Simulation summary

orthorhombic U2Sn5Bi in Pmmm, #47 by DFT-r2SCAN -> theoretical VBM–CBM gap 0.00 eV
layer of Al4AsSb3 1.4 micrometers thick with 2.2 × 10¹⁶ dopants per cubic centimeter by diode avalanche simulation with ionisation coefficients from HSE06-matched PBE bands and PBE phonons -> BV 39.8 V
cubic Zr2RePd in Fm-3m, #225 by r2SCAN+rVV10 -> volume per atom 17.9 A^3/atom
antiperovskite Ca3SbN by DFT-r2SCAN -> net spin moment 0.00 μB per atom
Mn(OH)2·2H2O in C2/m by r2SCAN+rVV10 -> volume per atom 7.1 A^3/atom
orthorhombic SrNiGa2 in Cmcm, #63 by DFT-r2SCAN -> E_form -0.49 eV per atom
trigonal Mg2ZnO3 in P-3m1, #164 by DFT-HSE06 -> HSE06 bulk modulus 174 GPa, shear modulus calculated with the HSE06 hybrid functional 105 GPa, HSE06 Young's modulus 262 GPa
GaP on Si7Ge (ε = +1%) with cation-first stacking by DFT-PBEsol -> magnitude of the barrier-layer strain ε_b 1.49 %
CuGaSe2 doped to 10^16 cm⁻³ with zinc, grown at 950 °C in 10^−2 bar of hydrogen with anion and copper shares of 1 and 1 respectively, and subsequently annealed at 400 °C by our DFT code (r2SCAN) -> acceptor transition level relative to the VBM 0.0408 eV
cubic MgPt2Sb in Fm-3m, #225, (111) surface plane by DFT-r2SCAN -> surface energy 0.60 J m-2
cubic CaIn in Pm-3m, #221, (111) surface plane by DFT-r2SCAN -> surface energy 0.85 J m-2
monoclinic Li2PdF4 in P2_1/c, #14 by r2SCAN+rVV10 -> net spin moment 0.00 μB per atom
SnO containing 10^17.65 In atoms/cm³, grown at 475 °C and anion richness 1 (0 = anion-poor, 1 = anion-rich) by VASP (PBEsol with hybrid band edges) (remark: an upper limit) -> log10 of the compensating charge concentration in cm⁻³ 12
Ru: the Ru(0001) surface with 2 C and 2 O added, structure e8f01d by DFT-r2SCAN -> energy relative to the initial configuration -1.16 eV
Ga-doped (10^20 cm⁻³) GeSi with x_Si = 50% and a growth temperature of 650 °C by our DFT code (r2SCAN) (remark: in holes, at the solubility limit) -> doping limit in cm⁻³ (log10) 20.42
orthorhombic CaPd6Cd in Pmma, #51 by DFT-r2SCAN -> net spin moment 0.00 μB per atom
Si: silicon with 2 Pd and 1 H added, in charge state −1, structure 55b03f by our DFT code (PBEsol) -> energy relative to the initial configuration 0.40 eV
rock salt SnAs by DFT-r2SCAN -> net spin moment 0.00 μB per atom
monoclinic Na5O(OH)3 in Cm, #8 by DFT-HSE06 -> theoretical minimum direct energy gap 3.03 eV
Al4AsSb3 grown anion-first on In2PAs that is strained by −1% by DFT-PBEsol -> magnitude of the barrier-layer strain ε_b 1.90 %
Si:P (32 nm, 2×10²⁰ cm⁻³) on Si:Ga (3×10¹⁸ cm⁻³) annealed for 0.05 s at 1150 °C by VASP (LDA) -> electrical sheet resistance 197 Ω/sq, activated dopant concentration at the surface 19.4 10¹⁹ cm⁻³
2H-LiNbS2 by r2SCAN+rVV10 -> net spin moment 0.00 μB per atom
tetragonal KHf4Os3Au2 in P4/mmm, #123, (001) surface plane by DFT-r2SCAN -> work function Φ 2.32 eV
ZrSnBr6 in P312 by r2SCAN+rVV10 -> E_form -1.30 eV per atom
trigonal PtTh2N2 in P-3m1, #164 by DFT-r2SCAN -> elastic shear modulus 50 GPa, elastic modulus (E) 133 GPa
rhombohedral AcCuO2 in R-3m, #166 by DFT-r2SCAN -> net spin moment 0.00 μB per atom
BN: monolayer hexagonal BN with 2 B removed, structure 0ea79a by our DFT code (PBEsol) -> energy relative to the initial configuration -1.69 eV
WS2: monolayer WS2 with 1 S and 3 H added, structure a9f74e by our DFT code (PBEsol) -> energy relative to the initial configuration -1.44 eV
tetragonal AcRh2Ge2 in I4/mmm, #139 by DFT-r2SCAN -> volume per atom 19.8 A^3/atom
tetragonal BaRh2Ge2 in I4/mmm, #139 by DFT-PBE -> volume per atom 21.6 A^3/atom
rhombohedral ordered NaTa0.5Nb0.5O3 in R3, #146 by DFT-r2SCAN -> crystal density 5.82 g/cm^3, E_hull (compound itself excluded from the hull) 4 meV per atom, E_coh 6.16 eV per atom
orthorhombic CaScSi in Pnma, #62, (101) surface plane by DFT-r2SCAN -> work function Φ 2.85 eV